Calculated properties

Task: estimate the PET-MAD-S 1.6 (machine-learned potential) result for BaCaS₂ (R3̄m, No. 166) (+1.6% equibiaxial strain in (0001), other strain components zero) (remark: without LO-TO splitting).
Answer: highest-frequency Γ mode without LO–TO splitting 243 cm⁻¹

Task: estimate the PBEsol result for BaO₈SrY₄ (F4̄3m, No. 216).
Answer: cell volume per atom 16.8 A^3/atom

Task: estimate the r²SCAN result for AgSn₂ (I4/mcm, No. 140).
Answer: N(E) within ~0.2 eV of E_F 0.378 states/eV per atom

Task: estimate the HSE06 result for AsSc₂Sn (R3̄m, No. 166).
Answer: N(E) within ~0.2 eV of E_F 0.289 states/eV per atom and avg. Fermi velocity v_F 6.427 10⁵ m/s

Task: estimate the PBEsol result for Li₂Na₂SSe (P4mm, No. 99).
Answer: softest optical mode frequency at q = 0 (negative if unstable) 111.6 cm⁻¹, average lattice thermal conductivity at 300 K 2.599 W m-1 K-1, κ_L (⊥ c, 300 K) 2.901 W m-1 K-1, lattice contribution to the c-axis thermal conductivity at 300 K 1.994 W m-1 K-1, isotopically pure lattice thermal conductivity κ_pure at 300 K, averaged over x, y and z 2.671 W m-1 K-1 and average high-frequency dielectric constant 4.277

Q: What does LDA give for Ta₂TiW (P4/mmm, No. 123) (remark: without LO-TO splitting)?
A: The highest-frequency Γ mode without LO–TO splitting is 251 cm⁻¹.

Q: What does mBEEF give for HfTi2SSe5 (P3m1)?
A: The N(E) within ~0.2 eV of E_F is 0.116 states/eV per atom.

Task: estimate the HSE06 result for CdIn₂La₃Mg₃Sc₃ (Imm2, No. 44).
Answer: heat of formation -0.32 eV/atom

Task: estimate the HSE12 result for Cd₂Pb₂SSe₃ (P3m1, No. 156).
Answer: calculated bandgap energy 1.87 eV

Task: estimate the PBEsol result for N₂PbTiZr (Cmcm, No. 63) (same cell size and shape as ZrTiPbO₂).
Answer: softest optical mode frequency at q = 0 (negative if unstable) 55.65 cm⁻¹

Task: estimate the r²SCAN result for Ti2Cr (Cmcm) (at 8 GPa).
Answer: cell volume per atom 14.3 A^3/atom

Task: estimate the HSE06 result for Y2CuGa (Fm-3m) (remark: doubtful: it includes the strain energy of another functional's geometry).
Answer: heat of formation -0.51 eV/atom

Q: What does PBEsol give for NiZrO3 (R-3)?
A: The electron effective mass m* is 2.01 mₑ.

Task: estimate the HSE06 result for CGaHf₂ (R3̄m, No. 166) (remark: without LO-TO splitting).
Answer: highest-frequency Γ mode without LO–TO splitting 609 cm⁻¹

Q: What does rev-vdW-DF2 give for BCa₂Ir (R3m, No. 160)?
A: The N(E) within ~0.2 eV of E_F is 0.581 states/eV per atom.

Q: What does PBEsol give for GaAl3BP5 (R3m) (-1% biaxial strain in the (0001) plane) (remark: without LO-TO splitting)?
A: The highest-frequency Γ mode without LO–TO splitting is 718 cm⁻¹.

Task: estimate the PBEsol result for AlPd₇ (Fm3̄m, No. 225) (same cell size and shape as Ag₇Al).
Answer: electron-phonon mass enhancement parameter λ 0.485 and electronic MFP λ_e (T = 300 K) 3.473 nm

Q: What does HSE06 give for HgPb₃Se₃Te (R3m, No. 160)?
A: The calculated bandgap energy is 1.12 eV.

Task: estimate the mTASK result for GaAl2P2As (I-4m2) (+4.5% uniaxial strain along [110], other dimensions held).
Answer: calculated direct band gap 2.553 eV

Q: What does HSE06 give for I₄Li₂Mg (C2/m, No. 12)?
A: The cell volume per atom is 33.7 A^3/atom.

Task: estimate the r²SCAN result for NbTa2C2 (R-3m) (remark: without LO-TO splitting).
Answer: highest-frequency Γ mode without LO–TO splitting 631 cm⁻¹

Task: estimate the PBEsol result for CaIrGe3 (I4mm).
Answer: elastic tensor component C33 161.4 GPa, elastic tensor component C44 32.52 GPa, Drude plasma energy ħω_p averaged over directions 4.130 eV, Drude plasma frequency for light polarized in the basal plane 3.747 eV, unscreened plasma frequency along c 4.806 eV and orientation-averaged ρλ product 18.95 10⁻¹⁶ Ω m²

Q: What does SevenNet-l3i5 (machine-learned potential) give for Al₂CuSc₃ (P4/mmm, No. 123)?
A: The VRH shear modulus G is 24.95 GPa, the Hill-averaged Young's modulus is 68.09 GPa, the elastic tensor component C11 is 115.3 GPa, the elastic tensor component C12 is 61.42 GPa, the elastic tensor component C13 is 78.90 GPa and the elastic tensor component C33 is 87.10 GPa.

Task: estimate the r2SCAN+SOC result for Ir₃Pt₃V₂ (P6̄m2, No. 187).
Answer: calculated bandgap energy 0.00 eV

Q: What does HSEsol+SOC give for K4Li4SeSTe2 (I4mm)?
A: The VRH shear modulus G is 15.44 GPa, the Hill-averaged Young's modulus is 38.29 GPa, the maximum phonon frequency at Γ (simulation cell) is 396.4 cm⁻¹, the mixing enthalpy with respect to P4mm K₂Li₂SeTe and P4mm K₂Li₂STe is -0.095 meV/atom, the ν_H is 0.240 and the longitudinal sound velocity v_l (polycrystalline) is 3.900 km/s.

Task: estimate the HSE06 result for CaMgNi₂P₂ (P3̄m1, No. 164) (remark: without LO-TO splitting).
Answer: highest-frequency Γ mode without LO–TO splitting 348 cm⁻¹

Task: estimate the LDA result for IKO₆Sr₂ (R3̄, No. 148).
Answer: harmonic mean of the directional hole effective masses 2.423 mₑ, elastic tensor component C11 141.5 GPa, elastic tensor component C12 65.61 GPa, elastic tensor component C13 33.61 GPa and elastic tensor component C33 108.2 GPa

Task: estimate the PBEsol result for GeSi₄Sn₃ (P2, No. 3) (+1.2% uniaxial deformation along [001]).
Answer: softest optical mode frequency at q = 0 (negative if unstable) 48.56 cm⁻¹

Q: What does HSE06 give for Al₂NiSrZn (I4mm, No. 107)?
A: The N(E) within ~0.2 eV of E_F is 0.471 states/eV per atom.

Q: What does TASK give for Cs5AuBr4 (I4/mmm)?
A: The electron effective mass m* is 0.56 mₑ.

Q: What does PBEsol give for Ag₂HfZn₃ (P4/mmm, No. 123)?
A: The ab-plane ρ × λ is 9.237 10⁻¹⁶ Ω m², the (ρλ)_c is 27.26 10⁻¹⁶ Ω m², the ν_H is 0.342, the longitudinal sound velocity v_l (polycrystalline) is 4.080 km/s, the polycrystalline shear wave velocity is 2.000 km/s and the elastic Debye temperature θ_D is 266.0 K.

Q: What does MS-B86bl give for AlFe₂Mn (Fm3̄m, No. 225) (remark: not the ground state)?
A: The cell volume per atom is 11.1 A^3/atom.